We ran HSE06-D3(BJ)//r²SCAN+rVV10 on the reaction Ca* + WCl6(g) → [1 W in Ca's place, with 4 Cl adsorbed]* + CaCl2(g) at a top Ca atom (originally bonded to 5 O) on bare CaO(100) (1.37 nm² cell) (remark: not checked against measurements) and found that its energy of reaction for the conversion is -6.08 eV.

When the reaction Ti* + SnCl4(g) → [1 Sn in Ti's place]* + TiCl4(g) at a top Ti atom (originally bonded to 5 O) on bare anatase TiO2 (101) slab (1.55 nm² cell) is calculated with HSE06-D3(BJ)//r²SCAN+rVV10 (remark: not checked against measurements), the energy of reaction for the conversion is 1.79 eV.

When the reaction Co* + SiF4(g) → [1 Si in Co's place, with 2 F adsorbed]* + CoF2(g) at a top Co atom (originally bonded to 5 O) on unpassivated CoO(100) surface (1.42 nm² cell) is calculated with r²SCAN+rVV10 (remark: not checked against measurements), the energy of reaction for the conversion is 2.47 eV.

We ran ωB97M-V//r²SCAN+rVV10 on the reaction Mn* + AlCl3(g) → [1 Al in Mn's place, with 1 Cl adsorbed]* + MnCl2(g) at a top Mn atom (originally bonded to 5 O) on unpassivated MnO(100) surface (1.35 nm² cell) (remark: not checked against measurements) and found that its energy of reaction for the conversion is -1.11 eV.